Calculated properties

MoPt2Si3 [Pmc2_1], (120) facet, Si-terminated, with Mo beneath / DFT-r2SCAN / electron work function: 4.68 eV
Cu3SnO4 [Cm], (001) facet, terminated by half a plane of Cu, with O beneath / DFT-r2SCAN / electron work function: 5.67 eV